Simulation summary

[SG4] Cs3RbSc4S8 (space group R3m, rhombohedral) (remark: doubtful: it includes the strain energy of another functional's geometry): energy of mixing from CsScS2 and RbScS2 in the R3m structure = 3.028 meV/atom